First-principles data

- rhombohedral Bi2Se3 (R-3m), interstitial Pt, using elemental reference phases for the atomic chemical potentials: HSE06 (remark: a lower state may be missing; a hybrid suits this metal reservoir poorly; not checked against measurements) defect formation energy at mid-gap 0.63 eV, q minimizing the formation energy E_f(q) at E_F = E_g/2 above the VBM 2 e, formation energy at the VBM for charge state +4 -0.58 eV, formation energy at the VBM for charge state +2 -0.20 eV, formation energy at the VBM for charge state 0 0.68 eV
- InAlP2 (P-4m2), Ni on In's site, with the pure elements as reservoirs: HSE06 (remark: a hybrid suits this metal reservoir poorly; not checked against measurements) defect formation energy at mid-gap 0.80 eV, q minimizing the formation energy E_f(q) at E_F = E_g/2 above the VBM -1 e, formation energy at the VBM for charge state 0 1.56 eV, formation energy at the VBM for charge state -1 1.94 eV, formation energy at the VBM for charge state -2 3.84 eV
- Al3InAs4 (P-43m), As-site Te, ordered alloy, chemical potentials referenced to the elemental phases: rev-vdW-DF2 with HSE06 band edges (remark: not checked against measurements) defect formation energy at mid-gap 0.54 eV, q minimizing the formation energy E_f(q) at E_F = E_g/2 above the VBM 1 e
- AlGa7As8 (F-43m), Ga-site Zr, ordered alloy, 24g site with 4-fold As coordination, mean distance 2.46 Å, atoms exchanged with the pure elemental phases: rev-vdW-DF2 with HSE06 band edges (remark: not checked against measurements) defect formation energy at mid-gap 0.73 eV, q minimizing the formation energy E_f(q) at E_F = E_g/2 above the VBM 1 e
- B1 PbS, S-site Bi, using elemental reference phases for the atomic chemical potentials: HSE06 (remark: not checked against measurements) defect formation energy at mid-gap 2.37 eV, q minimizing the formation energy E_f(q) at E_F = E_g/2 above the VBM -1 e, formation energy at the VBM for charge state +3 2.68 eV, formation energy at the VBM for charge state -1 2.77 eV
- CdI2-type HfS2, Hf-site Pb, using elemental reference phases for the atomic chemical potentials: rev-vdW-DF2 with HSE06 band edges (remark: not checked against measurements) defect formation energy at mid-gap 5.03 eV, q minimizing the formation energy E_f(q) at E_F = E_g/2 above the VBM -2 e
- Zn4SeS3 (P-43m), Se-site H, ordered alloy, chemical potentials referenced to the elemental phases: HSE06 (remark: not checked against measurements) defect formation energy at mid-gap 2.91 eV, q minimizing the formation energy E_f(q) at E_F = E_g/2 above the VBM 1 e, formation energy at the VBM for charge state +1 1.39 eV, formation energy at the VBM for charge state -1 6.05 eV
- Ge4SeS3 (P-1), Se-site Si, ordered alloy, chemical potentials referenced to the elemental phases: r2SCAN+rVV10 with HSE06 band edges (remark: not checked against measurements) defect formation energy at mid-gap 2.24 eV, q minimizing the formation energy E_f(q) at E_F = E_g/2 above the VBM -2 e
- rutile GeO2 (P42/mnm), Ge-site Ir, using elemental reference phases for the atomic chemical potentials: HSE06 (remark: a hybrid suits this metal reservoir poorly; not checked against measurements) defect formation energy at mid-gap 3.10 eV, q minimizing the formation energy E_f(q) at E_F = E_g/2 above the VBM 0.00 e, formation energy at the VBM for charge state +1 1.66 eV, formation energy at the VBM for charge state 0 3.10 eV, formation energy at the VBM for charge state -1 5.91 eV
- zinc-blende ZnSe (F-43m), Be on Zn's site, with the pure elements as reservoirs: HSE06 (remark: not checked against measurements) defect formation energy at mid-gap 0.01 eV, q minimizing the formation energy E_f(q) at E_F = E_g/2 above the VBM 0.00 e, formation energy at the VBM for charge state 0 0.01 eV
- ZnMgSe2 (P-4m2), Mg-site Au, ordered alloy, chemical potentials referenced to the elemental phases: r2SCAN+rVV10 with HSE06 band edges (remark: not checked against measurements) defect formation energy at mid-gap 3.78 eV, q minimizing the formation energy E_f(q) at E_F = E_g/2 above the VBM -1 e
- Al3GaP4 (P-43m), Ga-site Mo, ordered alloy, chemical potentials referenced to the elemental phases: HSE06 (remark: a hybrid suits this metal reservoir poorly; not checked against measurements) defect formation energy at mid-gap 2.56 eV, q minimizing the formation energy E_f(q) at E_F = E_g/2 above the VBM 1 e, formation energy at the VBM for charge state +1 1.40 eV, formation energy at the VBM for charge state 0 2.72 eV, formation energy at the VBM for charge state -1 4.64 eV
- ZnMgO2 (Pmc21), Zn-site Ni, ordered alloy, chemical potentials referenced to the elemental phases: rev-vdW-DF2 with HSE06 band edges (remark: not checked against measurements) defect formation energy at mid-gap 2.22 eV, q minimizing the formation energy E_f(q) at E_F = E_g/2 above the VBM 1 e
- YAG (Al5Y3O12), Al-site Bi, Wyckoff site 16a, coordination number 6 with O ligands, mean distance 1.92 Å, each chemical potential equal to the energy per atom of the pure element: HSE06 (remark: not checked against measurements) defect formation energy at mid-gap 7.52 eV, q minimizing the formation energy E_f(q) at E_F = E_g/2 above the VBM 0.00 e, formation energy at the VBM for charge state +2 2.52 eV, formation energy at the VBM for charge state 0 7.52 eV
- tetragonal TiBaO3 (P4mm), Ba-site Pt, using elemental reference phases for the atomic chemical potentials: rev-vdW-DF2 with HSE06 band edges (remark: the perfect host is probably unstable at 0 K; not checked against measurements) defect formation energy at mid-gap 7.86 eV, q minimizing the formation energy E_f(q) at E_F = E_g/2 above the VBM 0.00 e
- zincblende ZnS, interstitial Ru, using elemental reference phases for the atomic chemical potentials: rev-vdW-DF2 with HSE06 band edges (remark: a lower state may be missing; not checked against measurements) defect formation energy at mid-gap 4.03 eV, q minimizing the formation energy E_f(q) at E_F = E_g/2 above the VBM 1 e
- luzonite AlGa3As4 (P-43m), Al-site In, ordered alloy, chemical potentials referenced to the elemental phases: r2SCAN with HSE06 band edges (remark: not checked against measurements) defect formation energy at mid-gap 0.64 eV, q minimizing the formation energy E_f(q) at E_F = E_g/2 above the VBM 0.00 e
- Al7GaN8 (Cm), Ga-site Pd, ordered alloy, chemical potentials referenced to the elemental phases: r2SCAN with HSE06 band edges (remark: not checked against measurements) defect formation energy at mid-gap 5.43 eV, q minimizing the formation energy E_f(q) at E_F = E_g/2 above the VBM 0.00 e
- Si2CN4 (Aea2), C-site In, using elemental reference phases for the atomic chemical potentials: HSE06 (remark: not checked against measurements) defect formation energy at mid-gap 4.19 eV, q minimizing the formation energy E_f(q) at E_F = E_g/2 above the VBM -1 e, formation energy at the VBM for charge state +2 2.97 eV, formation energy at the VBM for charge state +1 3.91 eV, formation energy at the VBM for charge state 0 5.46 eV, formation energy at the VBM for charge state -1 7.08 eV
- GaInZnO4 (R3m), O-site P, Wyckoff site 3a, coordination number 3 with Ga ligands, mean distance 1.91 Å, each chemical potential equal to the energy per atom of the pure element: rev-vdW-DF2 with HSE06 band edges (remark: a lower state may be missing; an unsure finite-size correction; not checked against measurements) defect formation energy at mid-gap 2.14 eV, q minimizing the formation energy E_f(q) at E_F = E_g/2 above the VBM 5 e